Calculated properties

Formula & Space group & Case & Functional & Remark & Result \\
\hline
α-quartz SiO$_{2}$ & P3$_{2}$21, #154 & complex of As on the Si site and the H interstitial, charge +1, spin 1/2, about C1 symmetry, nucleus: O with 1 H at 0.99 Å, 1 Si at 1.68 Å and 1 As at 2.20 Å, 2.2 Å from the atom with the most spin & hybrid DFT (HSE06) & this charge is never the stable one & isotropic ¹⁷O hyperfine coupling a -171 MHz; axial ¹⁷O hyperfine coupling b (A∥ = a + 2b) -30.9 MHz; quadrupole coupling eQVzz/h of ¹⁷O 6.35 MHz; field-gradient asymmetry η 0.83; net spin on the atom (in its Voronoi cell) 0.179 electrons; net s spin on the atom (in its PAW sphere) 0.020 electrons \\
monoclinic HfO$_{2}$ & - & Cr on the Hf site, charge -2, spin 2, about C1 symmetry, nucleus: O with 3 Hf at 2.05 to 2.17 Å, 2.76 Å from the atom with the most spin & PBEsol on HSE06 geometries & - & isotropic ¹⁷O hyperfine coupling a -4.58 MHz; axial ¹⁷O hyperfine coupling b (A∥ = a + 2b) -0.95 MHz; quadrupole coupling eQVzz/h of ¹⁷O 0.66 MHz; net spin on the atom (in its Voronoi cell) 0.031 electrons \\